{"compound": "Sc4PdNi2Cu", "space_group": "R-3m, no. 166", "system": "biaxial ε∥ = -0.5%, (10-10) plane", "method": "MACE-MPA-0 (machine-learned potential)", "energy relative to the unstrained cell [meV/atom]": 0.414, "mean in-plane stress, positive in tension [GPa]": -0.790}
{"compound": "ordered MgS0.25Te0.75", "space_group": "Cm, no. 8", "system": "biaxial ε∥ = -1%, (001) plane", "method": "rMS-RPBEl", "energy relative to the unstrained cell [meV/atom]": 1.019, "mean in-plane stress, positive in tension [GPa]": -0.509}
{"compound": "ordered Ge0.5Si2.5C", "space_group": "Pmm2, no. 25", "system": "+3.6% uniaxial strain parallel to [100]", "method": "GFN1-xTB (tight binding)", "energy relative to the unstrained cell [meV/atom]": 11.98, "uniaxial stress, positive in tension [GPa]": 6.463}
{"compound": "beta-sodium disulfide", "space_group": "P63/mmc, no. 194", "system": "biaxial ε∥ = +3%, (0001) plane", "method": "PBEsol", "energy relative to the unstrained cell [meV/atom]": 7.397, "mean in-plane stress, positive in tension [GPa]": 2.013}
{"compound": "Li2Ga2Se3Te", "space_group": "C2, no. 5", "system": "+2% biaxial strain parallel to (010), zero out-of-plane strain", "method": "PET-OMat-S (machine-learned potential)", "energy relative to the unstrained cell [meV/atom]": 4.704, "mean in-plane stress, positive in tension [GPa]": 1.401}
{"compound": "Sr2ZnTe2F2", "space_group": "P-4m2, no. 115", "system": "biaxial ε∥ = +3.6%, (100) plane", "method": "PBEsol", "energy relative to the unstrained cell [meV/atom]": 17.80, "mean in-plane stress, positive in tension [GPa]": 3.234}
{"compound": "strontium hexafluorogermanate (SrGeF6)", "space_group": "Fm-3m, no. 225", "system": "biaxial ε∥ = +1.2%, (111) plane", "method": "SevenNet-0 (machine-learned potential)", "energy relative to the unstrained cell [meV/atom]": 0.666, "mean in-plane stress, positive in tension [GPa]": 0.472}
{"compound": "CaBi2O6", "space_group": "P-31m, no. 162", "system": "+1% biaxial strain parallel to (0001), zero out-of-plane strain", "method": "MACE-MPA-0 (machine-learned potential)", "energy relative to the unstrained cell [meV/atom]": 2.631, "mean in-plane stress, positive in tension [GPa]": 2.663}